Q: What does optB88-vdW give for In-site Sb (Sb_{In}) in WZ indium phosphide (1 out of 24)?
A: The computed ε(lowest unoccupied) − ε(highest occupied) is 0.108 eV.

Task: estimate the MS0 result for In-site Cd (Cd_{In}) (6-fold site) in In5 Sr1 (F4̄3m) (1 out of 20) (remark: doubtful).
Answer: electronic density of states near the Fermi level (within about 0.4 eV) 0.465 states/eV per atom

Q: What does r2SCAN give for the (10-10) surface of TiCoGe (P63mc) (6.9 Å film)?
A: The mean nearest-neighbour (NN) spacing is 2.386 Å, the extent of the slab's atomic coordinates along the surface normal is 5.752 Å and the minimum distance between any two atoms is 2.334 Å.

Q: What does r2SCAN give for Ni-site Pt (Pt_{Ni}) in Co1 Ni1 Pd2 (P6̄m2) (1 out of 9)?
A: The electronic density of states near the Fermi level (within about 0.4 eV) is 0.987 states/eV per atom, the spin polarization near the Fermi level is -70.98 %, the total spin magnetic moment of the cell is 31.96 Bohr magnetons and the highest spin moment of any atom is 2.232 Bohr magnetons.